DFT results

According to transition-state theory on rev-vdW-DF2//r2SCAN+rVV10, bis(N,N'-diisopropylacetamidinato)manganese adsorbed on a full inhibitor layer of (dimethylamino)trimethylsilane (bound by SiMe3(NMe2) + H* → SiC3H9* + C2H7N; 0.7 per nm²) on methylated a-SiO₂ (SiOCH model) with 2.8 Si-CH₃ and 1.4 OH per nm² (lateral cell area: 1.45 nm²) (remark: not checked against measurements; one patch of a glass that a learned potential made; the slab may have a lower form; with estimated vibrations) has a Arrhenius activation energy of molecular desorption (250 °C) of 0.80 eV, a log10 of the rate constant of molecular desorption in s⁻¹ (150 °C) of 10.4 and a log10 of the rate constant of molecular desorption in s⁻¹ (250 °C) of 12.3. At the transition-state theory on ωB97M-V//r2SCAN+rVV10 level, tetraisopropoxohafnium adsorbed on a-HfO₂ (6.7 OH/nm²) (lateral cell area: 2.39 nm²) (remark: not checked against measurements; one patch of a glass that a learned potential made) shows a Arrhenius activation energy of molecular desorption (250 °C) of 3.54 eV, a log10 of the rate constant of molecular desorption in s⁻¹ (150 °C) of -18.7, a log10 of the rate constant of molecular desorption in s⁻¹ (250 °C) of -10.6, a log10 of the rate constant of molecular desorption in s⁻¹ (350 °C) of -5.2 and a log10 of the rate constant of molecular desorption in s⁻¹ (450 °C) of -1.2. According to transition-state theory on rev-vdW-DF2//r2SCAN+rVV10, MoF6 adsorbed on a full inhibitor layer of aniline (bound by aniline → C6H6N* + ½ H2; 2.7 per nm²), less one molecule per cell, on bare (110) face of tungsten (lateral cell area: 1.48 nm²) (remark: not checked against measurements; with estimated vibrations) has a Arrhenius activation energy of molecular desorption (400 °C) of 3.91 eV, a log10 of the rate constant of molecular desorption in s⁻¹ (250 °C) of -21.1, a log10 of the rate constant of molecular desorption in s⁻¹ (400 °C) of -12.7 and a log10 of the rate constant of molecular desorption in s⁻¹ (550 °C) of -7.4. At the transition-state theory on r2SCAN+rVV10 level, MoCl5 adsorbed on a full inhibitor layer of ethanol (bound by EtOH → C2H5O* + ½ H2; 5.4 per nm²) on bare (0001) face of cobalt (lateral cell area: 1.47 nm²) (remark: not checked against measurements; it binds more strongly between the inhibitors; the adsorbed precursor is ionized, so this holds only at about one per cell; with estimated vibrations) shows a Arrhenius activation energy of molecular desorption (400 °C) of 1.76 eV, a log10 of the prefactor of molecular desorption in s⁻¹ (400 °C) of 16.8, a log10 of the rate constant of molecular desorption in s⁻¹ (250 °C) of -0.1, a log10 of the rate constant of molecular desorption in s⁻¹ (400 °C) of 3.7 and a log10 of the rate constant of molecular desorption in s⁻¹ (550 °C) of 6.1. According to transition-state theory on rev-vdW-DF2//r2SCAN+rVV10, bis(tert-butylimido)bis(dimethylamido)molybdenum adsorbed on O-terminated TiN(111) with 1 ML O on the sites of the next N layer and H on 1/3 of the O atoms (lateral cell area: 1.62 nm²) (remark: not checked against measurements) has a Arrhenius activation energy of molecular desorption (250 °C) of 1.14 eV, a log10 of the rate constant of molecular desorption in s⁻¹ (150 °C) of 6.8, a log10 of the rate constant of molecular desorption in s⁻¹ (250 °C) of 9.5, a log10 of the rate constant of molecular desorption in s⁻¹ (350 °C) of 11.2 and a log10 of the rate constant of molecular desorption in s⁻¹ (450 °C) of 12.4. According to transition-state theory on rev-vdW-DF2//r2SCAN+rVV10, bis(cyclopentadienyl)dimethylhafnium adsorbed on a full inhibitor layer of bis(dimethylamino)dimethylsilane (bound by SiMe2(NMe2)2 → SiC6H17N2* + ½ H2; 1.9 per nm²), less one molecule per cell, on bare (0001) face of ruthenium (lateral cell area: 1.57 nm²) (remark: not checked against measurements; with estimated vibrations) has a Arrhenius activation energy of molecular desorption (250 °C) of 1.44 eV, a log10 of the rate constant of molecular desorption in s⁻¹ (150 °C) of 3.2, a log10 of the rate constant of molecular desorption in s⁻¹ (250 °C) of 6.5 and a log10 of the rate constant of molecular desorption in s⁻¹ (350 °C) of 8.7. At the transition-state theory on r2SCAN+rVV10 level, (1-ethyl-1,4-cyclohexadiene)(ethylbenzene)ruthenium adsorbed on 4H-SiC(0001), with one OH on each top Si atom (0.98 nm² cell) (remark: not checked against measurements; crowded by its periodic images; on the hexagonally stacked one of this polytype's two terraces) shows a Arrhenius activation energy of molecular desorption (250 °C) of 0.79 eV, a log10 of the prefactor of molecular desorption in s⁻¹ (250 °C) of 18.1, a log10 of the rate constant of molecular desorption in s⁻¹ (150 °C) of 8.7, a log10 of the rate constant of molecular desorption in s⁻¹ (250 °C) of 10.5, a log10 of the rate constant of molecular desorption in s⁻¹ (350 °C) of 11.7 and a log10 of the rate constant of molecular desorption in s⁻¹ (450 °C) of 12.5. According to transition-state theory on ωB97M-V//r2SCAN+rVV10, H2 adsorbed on a full inhibitor layer of ethanol (bound by EtOH + OH* → C2H5O* + H2O; 4.7 per nm²) on a-Ta₂O₅ (4.7 OH/nm²) (lateral cell area: 1.27 nm²) (remark: r2SCAN+rVV10 missed its lab check on layers' densities and losses; one patch of a glass that a learned potential made; the slab has a lower form) has a Arrhenius activation energy of molecular desorption (250 °C) of 0.02 eV, a log10 of the rate constant of molecular desorption in s⁻¹ (150 °C) of 12.5, a log10 of the rate constant of molecular desorption in s⁻¹ (250 °C) of 12.5, a log10 of the rate constant of molecular desorption in s⁻¹ (350 °C) of 12.6 and a log10 of the rate constant of molecular desorption in s⁻¹ (450 °C) of 12.5.